[r2SCAN with semicore states] amorphous oxide with a metal composition of In:Ga:Zn = 5:1:6, O atom (bonded to 3 In and 1 Zn at 2.11 to 2.19 Å), non-defective cell, melt-quench realization 5 (remark: such values missed their lab check; a learned potential made the glass; the sign means little, as η is near 1): oxygen-17 quadrupolar coupling C_Q = 2.18 MHz
[LAK on r2SCAN geometries] amorphous indium gallium oxide with an atomic In:Ga ratio of 1:2, O atom (bonded to 2 In and 1 Ga at 1.81 to 2.35 Å), non-defective cell, melt-quench realization 7 (remark: such values missed their lab check; a learned potential made the glass; the sign means little, as η is near 1): oxygen-17 quadrupolar coupling C_Q = 4.39 MHz
[LAK on r2SCAN geometries] amorphous In-Zn oxide (In:Zn = 5:1), O atom (bonded to 3 In and 1 Zn; 2.78 Å from the defect) at an O vacancy holding one H (charge -1; as H on metal; the missing O was bonded to 3 In; nearest metals In at 1.7 Å, In at 2.0 Å, In at 2.3 Å, In at 2.9 Å and Zn at 3.4 Å) (remark: such values missed their lab check; a learned potential made the glass; the structure isn't a minimum in HSE06; it may ionize in a larger cell; metals trap two of the electrons, and in HSE06 such forms are almost never as stable as charge +1): oxygen-17 quadrupolar coupling C_Q = 1.61 MHz
[LAK on r2SCAN geometries] amorphous indium zinc oxide with an atomic In:Zn ratio of 2:1, O atom (neighbours In at 2.09 Å (which has 5 O), In at 2.16 Å (5 O), In at 2.23 Å (5 O), In at 2.25 Å (6 O); 2.48 Å from the defect) at an O vacancy holding one H (charge +1; as H on metal; the missing O was bonded to 3 In and 1 Zn; nearest metals Zn at 2.0 Å, In at 2.1 Å, In at 2.2 Å, In at 2.8 Å and In at 3.5 Å) (remark: such values missed their lab check; a learned potential made the glass): oxygen-17 quadrupolar coupling C_Q = -1.75 MHz, asymmetry parameter of the nuclear quadrupole interaction = 0.61